Calculated properties

CaH4S2Br2 [C2/m]
functional: B3LYP
remark: without LO-TO splitting
ω_max(Γ): 2653 1/cm

AlIn₃P₂As₂ [Amm2, orthorhombic], under uniaxial strain of +1.5% in the [001] direction
functional: DFT (r2SCAN)
remark: without LO-TO splitting
ω_max(Γ): 360 1/cm

Sn₃S₂Se₄ [Cm, monoclinic], (001) plane strained biaxially by +1.5%, remaining dimensions unchanged
functional: rVV10
remark: without LO-TO splitting
ω_max(Γ): 269 1/cm

SrCaF4 [I41/amd]
functional: hybrid DFT (HSE06)
remark: without LO-TO splitting
ω_max(Γ): 372 1/cm

dialuminum trisulfide [C2/m, monoclinic], -1% (001) biaxial strain
functional: MACE-MPA-0+D3(BJ) (machine-learned potential)
remark: without LO-TO splitting
ω_max(Γ): 533 1/cm

GaRu₂Hf [P4/mmm, tetragonal]
functional: DFT (PBEsol)
remark: without LO-TO splitting
ω_max(Γ): 235 1/cm

As₂OSeS [P1, triclinic], -0.8% (010) biaxial strain
functional: HSE06+D3(BJ)
remark: without LO-TO splitting
ω_max(Γ): 758 1/cm

tetragonal barium lead oxide [I4/mcm, tetragonal], +2% (100) biaxial strain
functional: DFT (PBEsol)
remark: without LO-TO splitting
ω_max(Γ): 568 1/cm